DFT-PBEsol run on Cl diffusion along the coincidence interface of Cu(111) with Ta-terminated rock-salt TaN(111), 13:9 heterointerface supercell, azimuthal angle 13.9°, misfit strain of -2.3% and -2.3% accommodated in TaN (remark: the same calculation in r2SCAN missed its lab check; an idealized interface) finished: energy of substitutional Cl above the most favourable Cl configuration there = 0.36 eV, energy difference between the substitutional Cl–vacancy pair on Cu sites and the most stable state of Cl there = 0.00 eV
DFT (r2SCAN) run on intergranular diffusion of chlorine along the Σ5(310)[001] symmetrical tilt boundary of bcc tungsten (remark: this method missed its lab check) finished: energy of substitutional Cl above the most favourable Cl configuration there = 0.00 eV, ΔE of the Cl interstitial or interstitialcy vs. the most stable Cl configuration there = 0.27 eV